Calculated properties

formula  system  functional  remark  result
Ga on As's site near the interface of Al2O3 on cation-terminated In0.5Ga0.5As(001)  8.0 Å into the In0.5Ga0.5As from interface 1, the upper cation-terminated (001) face of In0.5Ga0.5As against Al2O3, at a site bonded to 2 Ga + 2 In  HSE  one site in one model; one charge is only metastable; this method missed its lab check; includes rebonding  vertical charge transition level above the In0.5Ga0.5As VBM (charge +1 → 0) 0.16 eV; lattice relaxation energy following the vertical +1 → 0 transition 0.25 eV; total mass-weighted displacement, +1/0 5.5 amu^½ Å
As vacancy near the interface of pseudomorphic In0.5Ga0.5As on InP(001)  at a depth of 0.8 Å in the In0.5Ga0.5As from interface 1, with 1 Ga + 3 In as nearest neighbors  HSE  one site in one model; one charge is only metastable; not converged with the cell's size; this method missed its lab check; includes rebonding  vertical charge transition level above the In0.5Ga0.5As VBM (charge -1 → -2) 1.23 eV; lattice relaxation energy following the vertical -1 → -2 transition 0.13 eV; vertical charge transition level above the In0.5Ga0.5As VBM (charge -2 → -1) 0.94 eV; lattice relaxation energy following the vertical -2 → -1 transition 0.15 eV; total mass-weighted displacement, -1/-2 4.5 amu^½ Å